{"formula": "Ni2In3", "sg": "P-3m1", "case": "(0001) surface, 5.3 Å film", "xc": "DFT-PBE", "remark": "doubtful: it includes the strain energy of another functional's geometry", "surface energy σ [J/m^2]": 1.03}